First-principles data

Task: estimate the r²SCAN ΔSCF on r²SCAN+rVV10 geometries result for a C atom (bonded to 3 C and Ru) of intact adsorbed Ru(EtCp)2 on clean cubic TaN(100) in a distorted geometry (surface coverage 0.65 nm⁻²) (remark: its lab check passed, but had no case like this; the thin slab distorts; the surface is metastable, as it has a lower form; a lower magnetic state wasn't used; partly dissociated, with a bond stretched by over 18%; the slab is probably too thin, so it may be 0.4 eV off; a bond of the surface opens).
Answer: core-level C 1s binding energy (from the Fermi level, calibrated to one measured line) 284.86 eV

Q: What does hybrid DFT (HSE06) give for a Si_Ga-O_P pair in zinc-blende GaP (charge +1, spin 1/2, about Cs symmetry, nucleus: P with 4 Ga at 2.33 to 2.38 Å, 2.33 Å from the atom with the most spin, mean of 2 alike) (remark: this charge is never the stable one; the isotropic part lacks core polarization)?
A: The isotropic ³¹P hyperfine coupling a is 32.6 MHz and the axial ³¹P hyperfine coupling b (A∥ = a + 2b) is 9.34 MHz.

Q: What does DFT (r2SCAN) give for titanium diffusion via vacancies in RhSi (Pnma, orthorhombic) (substitutional on the Rh site, paired with a Rh vacancy, b < a < c setting, chemical potentials limited by the elemental phases or spontaneous vacancy formation, competing compounds neglected) (remark: this method missed its lab check; an upper bound; diffusion in real samples may be far faster)?
A: The activation energy of diffusion with equilibrium vacancies (Rh-rich) is 5.53 eV and the activation energy of diffusion with equilibrium vacancies (Si-rich) is 3.84 eV.

Q: What does DFT (r2SCAN) give for platinum at the coincidence-lattice interface of copper (111) with the oxygen-terminated (0001) face of α-quartz SiO2 (most compressed Cu site, solute density 1/0.66 nm⁻², coincidence cell 4:1, twist 0°, ε(SiO2) = 2.8%, 2.8%) (remark: not checked against measurements; an idealized interface, with no sites tried inside the SiO2)?
A: The segregation energy from a substitutional site in bulk Cu (negative if bound) is 0.09 eV.

Q: What does DFT (r2SCAN) give for a Ga atom (bonded to 4 O; 3.59 Å from the defect) at an O vacancy (charge 0; the missing O was bonded to 2 Ga and 1 Zn; nearest metals Ga at 1.6 Å, Zn at 1.7 Å, Ga at 2.8 Å, Zn at 3.0 Å and Ga at 3.2 Å) in a-Ga-Zn-O (cation ratio Ga:Zn = 1:1) (remark: not checked against measurements; a learned potential made the glass; with the core hole its sign may differ)?
A: The initial-state Ga 1s binding-energy shift (relative to its element's mean in the defect-free film) is 0.58 eV and the initial-state Ga 1s binding-energy shift (relative to the same atom without the defect) is -0.11 eV.

Q: What does DFT (PBEsol) give for a freestanding [100]-oriented nanowire, 1 nm in diameter, of Ni (Fm-3m, cubic) (26 atoms/cell)?
A: The mean change in bond length on relaxing from the ideal cut is -1.5 % and the largest distance between nuclei across the wire is 9.0 Å.

Q: What does DFT (r2SCAN) give for a Si dangling bond back-bonded to two C and one O near the SiO2/3C-SiC(001) interface (0.8 Å into the 3C-SiC from interface 1, total charge 0, reaction: Si• + H2O → Si-OH + H) (remark: one path at one site in one model; the bonds that change differ from those named; a higher saddle may be missing; more than one step, with one saddle converged; the products have a lower arrangement; not checked against measurements)?
A: The reverse barrier is 0.65 eV.

Q: What does G0W0@ωB97X-D3(BJ)//ωB97X-D3(BJ) give for gaseous GeMe3(O2CH) (name: (formato)trimethylgermane)?
A: The binding energy of occupied level 7 (counted from the highest, with levels of like energy grouped) is 14.6 eV, the binding energy of occupied level 8 (counted from the highest, with levels of like energy grouped) is 14.6 eV, the binding energy of occupied level 9 (counted from the highest, with levels of like energy grouped) is 15.3 eV, the binding energy of occupied level 10 (counted from the highest, with levels of like energy grouped) is 16.5 eV and the binding energy of occupied level 11 (counted from the highest, with levels of like energy grouped) is 17.3 eV.

Task: estimate the r²SCAN+rVV10//rev-vdW-DF2 result for the decomposition of surface-bound NHNH to surface-bound NHN and hydrogen adatom on Ir(100) (remark: the same calculation in rev-vdW-DF2 missed its lab check).
Answer: activation barrier from the adsorbed reactant 1.20 eV and energy of the transition state relative to the gas-phase reactant -2.42 eV

Task: estimate the optB86b-vdW on r²SCAN geometries result for Ge_i migration in Ta4N3 (I4/mmm, tetragonal) (vacancy-ordered B1 superstructure) (remark: not checked against measurements; a lower path may be missing).
Answer: migration barrier (within the (001) plane) 4.68 eV, upper bound on the migration barrier (in all three dimensions) 5.76 eV and solution energy at the highest saddle (against bulk Ge) 8.86 eV

Task: estimate the DFT (r2SCAN) result for InP (F-43m) with As replacing 3.12% of the P atoms (6.1×10²⁰ cm⁻³) (regular array of uncharged dopant atoms, r2SCAN+rVV10-optimized cell of the undoped host, spin-orbit effects omitted) (remark: not checked against measurements).
Answer: shift of the valence band edge on doping (aligned at the host's cores) 0.015 eV, spectral weight kept by the valence band edge 100 %, share of the valence band edge on As 3.0 %, shift of the conduction band edge on doping (aligned at the host's cores) 0.000 eV, spectral weight kept by the conduction band edge 100 % and share of the conduction band edge on As 1.2 %

Task: estimate the HISS result for an N dangling bond back-bonded to two Si with H added, near the interface of Si3N4 with the polar faces of GaN (2.5 Å into amorphous Si3N4 from interface 2 (N face, (000-1), of GaN)) (remark: one site in one model; a lower structure may be missing; a form with H as a separate proton is probably lower; not checked against measurements).
Answer: binding energy (positive if bound) relative to a free H atom (charge 0 before and after) 4.29 eV and binding energy (positive if bound) relative to a free H atom (Fermi level at the VBM of GaN) 2.07 eV

Q: What does PBEsol on r²SCAN+rVV10 geometries give for Mg/W co-substituted anatase TiO2 with 1 Mg and 1 W on the Ti sublattice per 16 f.u. (most stable configuration found, fully relaxed cell, orthorhombic Pmm2, parent anatase axes with a ≤ b) (remark: not checked against measurements)?
A: The mean Born effective charge of W along a is 8.29 e, the mean Born effective charge of W along b is 6.08 e, the mean Born effective charge of W along c is 7.47 e, the mean Born effective charge of O along a is -3.16 e, the mean Born effective charge of O along b is -3.09 e and the mean Born effective charge of O along c is -2.71 e.

Task: estimate the DFT (LDA) result for an α-In2Se3-type monolayer of AlGaSe3 (Se-Al-Se-Ga-Se from the bottom) (the polar form is the one with its fourfold metal below, in a form that is polar, but stacked as AbBaC, on its own relaxed lattice) (remark: not checked against measurements).
Answer: energy relative to the polar form -2.66 meV per 5-atom cell

Task: estimate the r²SCAN with half a core hole result for an O atom (neighbours Ga at 1.86 Å (which has 4 O), Zn at 2.01 Å (4 O), Zn at 2.06 Å (4 O), Zn at 2.15 Å (4 O); 2.42 Å from the defect) at an O vacancy (charge +2; the missing O was bonded to 2 Ga and 1 Zn; nearest metals Zn at 1.9 Å, Ga at 2.5 Å, Ga at 2.8 Å, Ga at 2.8 Å and Ga at 3.2 Å) in a-Ga-Zn-O (cation ratio Ga:Zn = 2:1) (remark: such values missed their lab check; a learned potential made the glass).
Answer: shift of the onset of the O K-edge absorption (relative to the same atom without the defect) 0.03 eV and shift of the centroid of the O K-edge absorption (relative to the same atom without the defect) -0.46 eV

Q: What does transition-state theory on r²SCAN+rVV10 give for one CO2 molecule in amorphous phase of GeS2 (remark: not checked against measurements; a learned potential made the glass; uncertain by an order of magnitude or more; a real film may be far more permeable; in some cells the barrier is only a lower bound for its path)?
A: The log10 of the permeability in mol/(m s Pa) (dilute gas, 200 °C, median over 5 cells) is -18.9 and the log10 of the permeability in mol/(m s Pa) (dilute gas, 400 °C, median over 5 cells) is -17.8.

Q: What does transition-state theory with Eckart tunneling on PBE0-D3(BJ)//ωB97X-D3(BJ) give for the vapor-phase ligand metathesis of SiH2F2 with BH3 giving SiH3F and BH2F (remark: not checked against measurements)?
A: The log10 of the rate constant in cm³ molecule⁻¹ s⁻¹ (100 °C, high-pressure limit) is -18.5, the log10 of the rate constant in cm³ molecule⁻¹ s⁻¹ (200 °C, high-pressure limit) is -17.4, the log10 of the rate constant in cm³ molecule⁻¹ s⁻¹ (300 °C, high-pressure limit) is -16.6 and the log10 of the rate constant in cm³ molecule⁻¹ s⁻¹ (400 °C, high-pressure limit) is -16.0.

Task: estimate the rev-vdW-DF2 result for the reaction Al(CH3)3Cl* → Al(CH3)3* + Cl* on Al-terminated θ-CuAl2(001).
Answer: Al-Cl distance in the transition state (breaking bond) 2.75 Å, magnitude of the transition state's imaginary frequency (rigid slab) 105 cm-1, net Bader charge on the adsorbate in the transition state -1.57 e and zero-point correction to the forward barrier 0.00 eV

Task: estimate the r²SCAN+rVV10 result for an isolated Nb atom adsorbed at the B-type ledge of Rh(111) (triangular microfacet geometry) (remark: this method missed its lab check on metal adatoms; the adatom is metastable, as it's lower once it enters or rearranges the surface; the slab's magnetism may be an artefact).
Answer: adsorption energy at the step's foot, from the free atom (negative if bound) -7.724 eV

Q: What does r²SCAN+rVV10 give for a bilayer of GaSe-type GaInS2 (S-Ga-In-S from the bottom) on SnS2 sliding from AbC AccA to AbC BaaB stacking (sites labeled bottom to top, uppercase for anions and lowercase for cations, strained to the same lattice parameter) (remark: not checked against measurements; the shear stress is rough)?
A: The peak interlayer shear stress (out of AbC AccA stacking) is 325 MPa.

Q: What does DD-r²SCAN give for a F_i-Ca_Hf pair in monoclinic HfO2 (overall spin moment 0 μB when the defect charge is -1, 1 μB when it is -2) (remark: the same atoms are lower as another defect; a lower electronic state was found; it has rearranged away from the named sites; one charge is never the lowest (negative U); such values missed their lab check)?
A: The relaxation energy (charge -1, from the geometry of charge -2) is 2.91 eV, the Huang Rhys factor (charge -1, from the geometry of charge -2) is 52, the effective phonon energy (charge -1, along the -1/-2 configuration coordinate) is 54 meV and the effective phonon energy (charge -2, along the -1/-2 configuration coordinate) is 34 meV.

Q: What does DFT (r2SCAN) give for Re migration by the vacancy mechanism in OsAl (Pm-3m) (on Al's site, paired with a vacancy of Al)?
A: The Bader charge of Re (at the transition state) is -1.10 e, the magnetic moment of Re (at the transition state) is 0 μB, the relaxation volume (at the transition state) is 5.8 Å³, the shortest Re-Al distance (at the transition state) is 2.42 Å and the shortest Re-Os distance (at the transition state) is 2.50 Å.

Task: estimate the DFT (r2SCAN) result for an O atom (bonded to 3 Ga; 2.86 Å from the defect) at an O vacancy (charge +2; the missing O was bonded to 1 In and 2 Ga; nearest metals In at 2.3 Å, Ga at 2.5 Å, Ga at 2.9 Å, Ga at 3.1 Å and Ga at 3.3 Å) in a-In-Ga-O (cation ratio In:Ga = 1:5) (remark: such values missed their lab check; a learned potential made the glass; includes a lasting rearrangement of the glass).
Answer: quadrupole coupling C_Q of ¹⁷O 4.09 MHz and field-gradient asymmetry η 0.52

Q: What does RPBE//r²SCAN+rVV10 give for the reaction O-Ti(C5H5)(NMe2)2* + O3 → O-Ti(NMe2)2(C5H5O3)* (oxidant's insertion; following O-H* + TiCp(NMe2)3 → O-Ti(C5H5)(NMe2)2* + HNMe2; the grafted Ti is bonded to one O of the surface) on α-cristobalite SiO2(101) with 4.9 single silanols per nm² (1.63 nm² cell) (remark: not checked against measurements; a higher saddle may lie on the way; one determinant describes ozone poorly)?
A: The transition-state energy (relative to the separated reactants) is 0.31 eV and the reverse barrier is 0.48 eV.

Task: estimate the r²SCAN molecular dynamics result for the recoil ejection of AlF2 from the surface of rearranged form of amorphous Al2O3 with F (kick along the outward normal to the group AlF2 as a whole with ligands that it shared with its neighbours, which has 4 Al-O and 2 F-Al bonds to the surface and whose Al lies 2.99 Å below the highest atom, 1.11 nm² cell at 0 K) (remark: not checked against measurements; a learned potential made the glass; the threshold for a recoil of one of its atoms alone could be quite different).
Answer: threshold recoil energy 22.0 eV and ratio of the threshold recoil energy to the frozen-atom removal energy 1.68

Q: What does LAK ΔSCF on r²SCAN geometries give for an O atom (neighbours Ga at 1.85 Å (which has 4 O), Ga at 1.92 Å (4 O), In at 2.11 Å (5 O); 2.26 Å from the defect) at an O vacancy (charge +2; the missing O was bonded to 1 In and 2 Ga; nearest metals Ga at 2.0 Å, Ga at 2.3 Å, In at 2.5 Å, Ga at 2.9 Å and Ga at 3.1 Å) in a-In-Ga-O (cation ratio In:Ga = 1:2) (remark: not checked against measurements; a learned potential made the glass; without the cell's charged background, about 0.2 eV higher per unit of positive charge)?
A: The core-level O 1s binding-energy shift (relative to its element's mean in the defect-free film) is 0.46 eV.

Q: What does DFT (LDA) give for Mg/Zr co-doped zinc-blende AlN (12.5% Mg and 12.5% Zr, as fractions of cation sites) (relaxed lattice parameters and positions (zero stress), one Al36Mg6Zr6N48 SQS, no configurational averaging) (remark: not checked against measurements)?
A: The energy relative to the wurtzite phase is 40.1 meV per formula unit.

Task: estimate the HSE06 on r²SCAN+rVV10 geometries result for polar orthorhombic (Pca21) HfO2 with N on 3.12% of the anion sites and compensating vacancies on 1.56% of the O sites (constrained to polar-phase (001) (ε_biaxial = -2%), own most stable orientation, Hf32O61N2 per cell) (remark: not checked against measurements).
Answer: energy relative to the polar Pca21 film -36.3 meV per formula unit

Task: estimate the LAK on r²SCAN geometries result for an O atom (bonded to 3 In and 1 Ga; 2.88 Å from the defect) at an O vacancy (charge 0; the missing O was bonded to 3 In and 1 Ga; nearest metals Ga at 1.5 Å, In at 2.2 Å, In at 2.2 Å, In at 2.8 Å and In at 3.6 Å) in a-InGaZnO (In:Ga:Zn = 10:1:1) (remark: such values missed their lab check; a learned potential made the glass; the structure isn't a minimum in HSE06; includes a lasting rearrangement of the glass).
Answer: quadrupole coupling C_Q of ¹⁷O -2.22 MHz

Q: What does HISS + transition-state theory with r²SCAN prefactors give for H_i in a-In-Ga-Zn-O (In:Ga:Zn = 1:1:2) (remark: a learned potential made the glass; the activation energy is too high, to judge by measurements)?
A: The standard deviation over samples of the activation energy of the defect's diffusivity (charge +1, 100 to 400 °C) is 0.17 eV.

Task: estimate the HSE06 on r²SCAN+rVV10 geometries result for Mg-Zr co-doped wurtzite AlN with 8.33% Mg and 8.33% Zr on the cation sites (Al40Mg4Zr4N48 SQS (one configuration), (0001) film strained biaxially by +2%, homogeneous +P to -P or reverse switching through the layered hexagonal structure) (remark: not checked against measurements).
Answer: switching barrier 191.2 meV per formula unit

Q: What does G0W0@ωB97X-D3(BJ)//ωB97X-D3(BJ) give for gaseous GeH3Me (name: methylgermane) (remark: not checked against measurements)?
A: The binding energy of occupied level 5 (counted from the highest, with levels of like energy grouped) is 22.8 eV.